Task: estimate the mBEEF result for Pt7Fe2Mn5 [P4/mmm] (remark: not the ground state).
Answer: net magnetic moment μ 2.13 μB per atom

Task: estimate the r²SCAN result for Co3N [P6322] (-0.8% biaxial strain in the (10-10) plane).
Answer: net magnetic moment μ 0.92 μB per atom

Q: What does N12 give for VMoF6 [P4/mmm] (P4/mmm order with 67% unlike pairs)?
A: The net magnetic moment μ is 0.30 μB per atom.

Q: What does HSEsol give for LaFeO3 [R-3c] (spins 90° spiral)?
A: The net magnetic moment μ is 0.00 μB per atom.
Experiment gives LaFeO3 (orthorhombic perovskite, Pnma) a saturation moment per atom of 0.0088 μB (single crystal, in a saturating field, weak ferromagnetic moment of canted antiferromagnet).

Q: What does mBJ give for LiLa2FeO6 [R-3] (-1.5% uniaxial strain along [0001]) (remark: not the ground state)?
A: The net magnetic moment μ is 0.30 μB per atom.

Q: What does GGA-PBEsol give for Cu2Ag2EuNaGe4 [C222]?
A: The net magnetic moment μ is 0.67 μB per atom.

Q: What does TASK give for V2Mo2STe7 [P3m1] (uniaxially strained by -0.5% along [0001])?
A: The net magnetic moment μ is 0.17 μB per atom.

Q: What does HSE give for TiV2Ag2Se6 [P-31m]?
A: The net magnetic moment μ is 0.37 μB per atom.